First-principles data

## DyAsTe [Pnma, No. 62], (101) surface, DyTe-terminated, with Te beneath
r2SCAN results
surface relaxation Δz of the outer Dy atoms (relative to the slab center, outward positive): -0.37 Å
surface relaxation Δz of the outer Te atoms (relative to the slab center, outward positive): 0.13 Å